First-principles data

| crystal | space group | functional | result | measured |
|---|---|---|---|---|
| EuMnO3 | Pnma | revPBE | calculated band gap 0.00 eV | - |
| chalcopyrite ZnSiAs2 | I-42d | HSE06+D3 | formation energy -0.24 eV/atom | formation enthalpy = -92.9 kJ/mol |